crystal	space group	system	method	remark	result	observed
cubic ScRhNi4	F-43m	Co replacing Ni, 1-in-16 replacement	HSE03	doubtful: the cells may be in different spin or electronic states, so their differences needn't come from the stated change	density of states within about 0.4 eV of the Fermi level 0.448 states/eV per atom; spin polarisation near the Fermi level -44.08 %; net spin moment of the cell 13.69 μB; largest spin moment on one atom 2.239 μB	-
monoclinic SiO2	C2/m	-	r²SCAN+D4	doubtful: it includes the strain energy of another functional's geometry	formation energy -3.0 eV/atom	SiO2 (cristobalite): formation enthalpy = -909.5 kJ/mol (298 K)
tetragonal Ti3TaCu2	P4/mmm	-	vdW-DF3-opt2	-	density of states within about 0.4 eV of the Fermi level 1.197 states/eV per atom	-
orthorhombic Fe2PdAl2B2	Cmmm	-	PET-OMat-S (machine-learned potential)	-	shear modulus (Hill average) 89.72 GPa; Young's modulus (Hill average) 231.5 GPa; Poisson's ratio (Hill average) 0.290; longitudinal speed of sound in a polycrystal 6.793 km/s; transverse speed of sound in a polycrystal 3.692 km/s; elastic Debye temperature 558.5 K	-
monoclinic Ca2Ru3O8	C2/m	neutral interstitial Cu atom, 26-atom cell, chemical potentials of the pure elements	GGA-PBEsol	-	formation energy 1.5 eV	-
MnPtSeS3	Pm	-	DFT-LDA	not the ground state	largest spin moment on one atom 2.786 μB	-
trigonal In3NP2	P3m1	+0.8% biaxial epitaxial strain on (0001), i.e. {111} referred to the cubic parent cell	GGA-PBEsol	-	lattice constant a 3.974 Å; lattice constant c 9.707 Å	-
rhombohedral Hf3ZrCN2 (11-20) surface	R3m	t_film = 6.4 Å	HSE	-	density of states within about 0.2 eV of the Fermi level 0.393 states/eV per atom	-
tetragonal NaMg2InSe4	I-42m	-	r²SCAN+D3(BJ)	-	electron effective mass 0.24 m_e	-
monoclinic Fr2ZnTe2	C2/c	neutral interstitial H atom, simulation box of 30 atoms	HLE16	doubtful: differences from other cells or methods may come from unequal k-meshes, smearings or other settings	largest spin moment on one atom 0.397 μB	-
triclinic MnBi2S4	P-1	Al replacing Mn (site 2 of 2), 1-in-4 replacement	DFT-LDA	not the ground state; doubtful: the moment doesn't fit the electron count, so bands are partly filled on this k-mesh	net spin moment of the cell 14.62 μB; largest spin moment on one atom 4.612 μB	-
cubic Cr12SnSi3	Fm-3	-	r²SCAN+rVV10	-	density of states within about 0.4 eV of the Fermi level 0.653 states/eV per atom; energy of mixing from Cr3Si and Cr3Sn in the Pm-3n structure 10.46 meV/atom	-
monoclinic Mg2RhAl4Ge2	C2/m	Sn replacing Al, 1-in-16 replacement	MS-PBEl	doubtful: it includes the strain energy of another functional's geometry	substitution energy 1.0 eV	-
monoclinic Cr2AgS4 (001) surface	C2/m	t_film = 15.8 Å	HSE	-	work function 5.5 eV	-
orthorhombic FeCoPt2O6	Cmmm	-	LDA+SOC	-	magnetic moment 0.5 μB/atom	-
trigonal Li2UBr6	P-31c	2D form, 1L	HISS	not the ground state	ionization potential 8.6 eV	-